Calculated properties

Compound, Symmetry, Case, Method, Remark, Result, experiment
TaMo3S8, Imm2, "Sb substituting for S (site 1 of 4), 6.25% Sb", vdW-DF2, doubtful, density of electronic states g(E) within roughly 0.4 eV on either side of the Fermi level 0.416 states/eV per atom, -
Ru3Pt, P-6m2, under -1% of biaxial strain in the (0001) plane, LDA, -, density of electronic states g(E) within roughly 0.4 eV on either side of the Fermi level 0.994 states/eV per atom, -
GaAl4P5, R3m, "(11-20) surface, 7.7 Å film", PBEsol, -, CBM depth below vacuum 4.44 eV, -
PtCoO2, R-3m, "(11-20) surface, 5.6 Å film", PBEsol, -, mean distance to the closest neighbouring atom 1.875 Å; height difference between the highest and lowest nuclei in the film 4.184 Å; closest atom–atom distance 1.836 Å, -
WMo3S3Se5, P3m1, "As substituting for S (site 3 of 3), 1 in 9", LDA, doubtful: it includes the strain energy of another functional's geometry, substitution energy 1.80 eV, -
rutile vanadium(IV) oxide, P4_2/mnm, "(100) facet, 9.1-Å-thick slab", vdW-DF2, -, E_vac − EF 5.95 eV, VO2 (P21/c): work function = 4.81 eV
HfZr2Se6, -, "P-on-Se substitution in a sheet, sublattice concentration 1/24", PBEsol, -, E_vac − EF 5.77 eV, -
Hg3SeTe2, I-4m2, "As-on-Se substitution, sublattice concentration 1/5", r2SCAN, -, calculated HOMO-LUMO gap 0.000 eV, -